When Ag replacing Ni in hexagonal Ni₃In (16.7% Ag) is calculated with DFT (LDA), the largest local spin magnetic moment μ_spin is 0.000 μB.

When vesignieite (BaH₂Cu₃V₂O₁₀) (No. 12) is calculated with r2SCAN-L (remark: not the ground state), the largest local spin magnetic moment μ_spin is 0.667 μB.

When the (100) surface of Sr2FeReO6 (I4/m) (5.5 Å film) is calculated with r2SCAN+rVV10, the largest local spin magnetic moment μ_spin is 3.207 μB.

When VSn3SSe7 (Cm) is calculated with HSE06+D3(BJ), the largest local spin magnetic moment μ_spin is 1.651 μB.

We ran r2SCAN+rVV10 on the (110) face of Cs₂RbFeF₆ (No. 225) (13.0 Å film) and found that its largest local spin magnetic moment μ_spin is 4.169 μB.

We ran DFT-r2SCAN on Zn replacing Mg in Mg₂Pt₉Ni (No. 123) (1 in 8) (remark: doubtful: two programs disagree under PBEsol) and found that its largest local spin magnetic moment μ_spin is 0.931 μB.

When BaFeTeO₆ (No. 149) is calculated with r2SCAN+rVV10, the largest local spin magnetic moment μ_spin is 3.408 μB.

When TaRu3Co2Al4 (Amm2) is calculated with DFT-r2SCAN (remark: doubtful), the largest local spin magnetic moment μ_spin is 0.476 μB.

We ran DFT-HSE06 on the (100) surface of BaCrS2 (P4/nmm) (4.5 Å film) and found that its largest local spin magnetic moment μ_spin is 3.454 μB.

When NdTlS₂ (No. 166) is calculated with DFT-r2SCAN, the largest local spin magnetic moment μ_spin is 2.738 μB.

We ran PBEsol+U on the (111) face of Cs₂MnBr₆ (No. 225) (12.2 Å film) and found that its largest local spin magnetic moment μ_spin is 3.684 μB.

When V₂AgO₆ (No. 2) is calculated with PBEsol+SOC, the largest local spin magnetic moment μ_spin is 0.412 μB and the maximum absolute m_orb over all atomic sites is 0.045 μB.

We ran rVV10 on a free-standing 2D crystal of VCdI₄ (No. 12) (1 layer) and found that its largest local spin magnetic moment μ_spin is 2.714 μB.

We ran DFT-HSE06 on TiCr₂S₆ (No. 12) and found that its largest local spin magnetic moment μ_spin is 2.814 μB.

We ran DFT-r2SCAN on TiVO₄ (No. 11) and found that its largest local spin magnetic moment μ_spin is 0.782 μB.

When KMnSbI₆ (No. 149) is calculated with r2SCAN+rVV10, the largest local spin magnetic moment μ_spin is 4.644 μB.

We ran r2SCAN+rVV10 on the (110) face of copper molybdate (CuMoO₄) (No. 63) (9.6 Å film) (remark: doubtful: differences from other cells or methods may come from unequal k-meshes, smearings or other settings) and found that its largest local spin magnetic moment μ_spin is 0.364 μB.

We ran HSE06+D3(BJ) on a free-standing 2D crystal of DySBr (No. 59) (1 layer) and found that its largest local spin magnetic moment μ_spin is 4.925 μB.

When TiAl7O12 (P1) is calculated with DFT-PBEsol, the largest local spin magnetic moment μ_spin is 0.850 μB and the alloy formation enthalpy from the Pbcn parent compounds Al₂O₃ and Ti₂O₃ is 39.02 meV atom⁻¹.

We ran DFT-r2SCAN on the (11-20) surface of Li2NbVSe4 (P-6m2) (3.4 Å film) and found that its largest local spin magnetic moment μ_spin is 1.983 μB.

We ran HLE16 on NaRuF₆ (No. 148) and found that its largest local spin magnetic moment μ_spin is 2.287 μB.

When the (11-20) face of chromium dinitride (CrN₂) (No. 187) (5.4 Å film) is calculated with DFT-PBEsol, the largest local spin magnetic moment μ_spin is 1.698 μB.

When a sheet of CoFCl (P21/m) (2 layers) is calculated with sX-LDA, the largest local spin magnetic moment μ_spin is 2.828 μB.

When Cu2InO4 (I41/a) is calculated with HSE12s, the largest local spin magnetic moment μ_spin is 0.758 μB.

We ran DFT-HSE06 on a sheet of InSnCrF6 (P3) (1 layer) and found that its largest local spin magnetic moment μ_spin is 2.875 μB.

We ran WC on V₂AlF₉ (No. 164) and found that its largest local spin magnetic moment μ_spin is 1.835 μB.

We ran DFT-HSE06 on Bi substituting for Te in Rb2KTeH (P4/mmm) (1 in 8) (remark: doubtful) and found that its largest local spin magnetic moment μ_spin is 0.692 μB.

We ran DFT-HSE06 on the (001) face of K₂IrO₄ (No. 12) (17.4 Å film) and found that its largest local spin magnetic moment μ_spin is 0.435 μB.

We ran r2SCAN+rVV10 on the (100) face of NiAsO₄ (No. 109) (9.3 Å film) and found that its largest local spin magnetic moment μ_spin is 1.259 μB.

When the (010) surface of WRh2Co (Ama2) (9.2 Å film) is calculated with DFT-HSE06 (remark: doubtful), the largest local spin magnetic moment μ_spin is 1.993 μB.

When inverse spinel nickel manganite (No. 74) is calculated with DFT-r2SCAN, the largest local spin magnetic moment μ_spin is 4.273 μB.

We ran DFT (LDA) on a neutral missing Ge atom (site 1 of 2) in ScGe₂TaO₈ (No. 119) (24-atom cell) (remark: doubtful: differences from other cells or methods may come from unequal k-meshes, smearings or other settings) and found that its largest local spin magnetic moment μ_spin is 0.480 μB.